First-principles data

According to PBE+D3(BJ), TaMo3S5Te3 (Pm) (+1.6% uniaxial strain along [100]) has a density of states within about 0.4 eV of the Fermi level of 0.297 states/eV per atom, an energy relative to the unstrained cell of 2.110 meV/atom and a uniaxial stress, positive in tension of 2.285 GPa.
According to PBE+U, ordered Cd₀.₇₅Hg₀.₂₅O (Pm3̄m, cubic) has a density of states within about 0.4 eV of the Fermi level of 0.090 states/eV per atom.